crystal & space group & system & theory & E_vac − E_F [eV] \\
\hline
AlB2-type MgB2 & P6/mmm & (11-20) surface, 6.1 Å film & DFT-LDA & 4.59 \\
nickel gallium sulfide (NiGa₂S₄) & - & neutral Ni vacancy (V_Ni) in a sheet, 28-atom simulation cell & r2SCAN meta-GGA & 5.22 \\
Hf2NbN3 & Immm & (001) surface, 9.5 Å film & DFT (PBE) & 3.04 \\
rhombohedral AlCu₄(10-11) surface & R-3m, #166 & slab thickness = 6.8 Å & r2SCAN meta-GGA & 4.28 \\
orthorhombic NiSrO₂(001) surface & Cmcm, #63 & slab thickness = 5.6 Å & DFT-LDA & 3.19 \\
orthorhombic TiHfN(100) surface & Pmn2₁, #31 & slab thickness = 6.2 Å & DFT (PBEsol) & 3.26 \\
hexagonal W₂TiCN₂(11-20) surface & P-6m2, #187 & slab thickness = 7.2 Å & DFT (PBEsol) & 4.44 \\
trigonal NbSiC₂(11-20) surface & P3m1, #156 & slab thickness = 9.7 Å & DFT (PBE) & 3.85 \\